{"compound": "AlN (wurtzite), Ca content 25% and Ta content 12.5% of cation sites", "system": "zero pressure, single Al30Ca12Ta6N48 SQS realization, lowest switching path found with all atoms free to move independently, 48 f.u.", "method": "r2SCAN+rVV10", "saddle-point volume per cation site [Å3]": 25.03, "axial ratio c/a of the saddle-point configuration": 1.578, "calculated band gap (at the transition state) [eV]": 1.53}
{"compound": "amorphous HfO2 surface bearing 6.7 OH groups per nm²", "system": "RuO4 adsorbed, A = 1.19 nm² per cell", "method": "transition-state theory on rev-vdW-DF2//r2SCAN+rVV10", "remark": "not checked against measurements; a structure isn't fully relaxed; one patch of a glass that a learned potential made", "molecular desorption activation energy from the local Arrhenius slope at 250 °C [eV]": 0.55, "log10 k_des (k_des in s⁻¹) for desorption of the intact molecule at 150 °C": 9.3, "log10 k_des (k_des in s⁻¹) for desorption of the intact molecule at 250 °C": 10.6, "log10 k_des (k_des in s⁻¹) for desorption of the intact molecule at 350 °C": 11.4, "log10 k_des (k_des in s⁻¹) for desorption of the intact molecule at 450 °C": 12.0}
{"compound": "reaction Si2H6* + I* → SiH3SiH2* + HI* on Si-terminated TaSi2(10-12) precovered with 6.5 I per nm²", "system": "in-plane cell area 1.53 nm²", "method": "harmonic transition-state theory on optB88-vdW//rev-vdW-DF2", "remark": "the same calculation in rev-vdW-DF2 missed its lab check on clean surfaces' barriers; the surface itself rearranges; an adsorbed state may be short-lived; the barrier may be too high, as the path starts above the reactants' lowest state; the layer rearranges into a higher form than its reference, and a lower one may exist; the search may have missed a lower arrangement of the layer; only an estimate, as no saddle converged", "log10 of the site-normalized forward rate constant in s⁻¹ at unit coverages, 200 °C": -19.9, "log10 of the site-normalized forward rate constant in s⁻¹ at unit coverages, 300 °C": -14.7, "log10 of the site-normalized forward rate constant in s⁻¹ at unit coverages, 400 °C": -11.0, "log10 kb (s⁻¹ per site, unit coverages) at 300 °C": -7.1}
{"compound": "the reaction Al(CH3)2Cl* → Al(CH3)2* + Cl* on Al-terminated Al3Ti(110)", "method": "harmonic transition-state theory on optB88-vdW//rev-vdW-DF2", "remark": "the same calculation in rev-vdW-DF2 missed its lab check on barriers; an adsorbate has partly split; only an estimate, as no saddle converged", "200 °C forward rate constant, log10(k/s⁻¹)": 12.8, "300 °C forward rate constant, log10(k/s⁻¹)": 12.7, "400 °C forward rate constant, log10(k/s⁻¹)": 12.7}